Computed values

According to DFT (PBEsol), a neutral cobalt vacancy (site 2 of 5) in Co5NiAg2 (#8) (periodic cell with 24 atoms) has an average displacement of first-nearest-neighbor atoms away from the defect site of -0.034 Å and a largest displacement of a host atom of 0.122 Å.
At the PET-OMAD-S (machine-learned potential) level, ordered In0.5Al0.5Te (#160) shows a second-order elastic constant C44 of 25.36 GPa, a VRH Poisson's ratio of 0.269, a vL (polycrystal) of 3.382 km/s, a polycrystalline transverse sound velocity of 1.902 km/s and an elastic Debye temperature θD of 209.3 K.
According to r²SCAN+D3(BJ)-ATM, a neutral H interstitial in K2Ca2PAs (P4mm) (24-atom cell) has a net spin magnetic moment per cell of 1 μ_B and a max. atomic spin moment ms of 0.236 μ_B.
At the DFT (PBEsol) level, Sr5Au4Ge (#123) shows an average volume per atom of 26.7 Å^3/atom.
According to r²SCAN+rVV10, a neutral tin vacancy in Ba3SnN (#194) (periodic cell with 30 atoms) has a D(E) averaged from about 0.4 eV below to about 0.4 eV above EF of 0.677 states/eV per atom.
At the DFT-LDA level, an antimony substitutional on manganese in MnSe (#129) (1 out of 16) shows a D(E) averaged from about 0.4 eV below to about 0.4 eV above EF of 0.154 states/eV per atom, a spin polarization P close to the Fermi level of -53.16 %, a net spin magnetic moment per cell of 3.995 μ_B and a max. atomic spin moment ms of 4.151 μ_B.
At the MS-PBEl level, a Li2SnF6(0 0 1) slab (#136) (slab thickness = 18.4 Å) shows an ionization energy of 8.77 eV.
According to optB86b-vdW, an arsenic substitutional on tin (next to 4 Ag, 2 Cu and 8 Ni) in Ni8AgCu3Sn4 (#123) (1 out of 8) (remark: doubtful: it includes the strain energy of another functional's geometry) has a substitutional energy of 0.41 eV.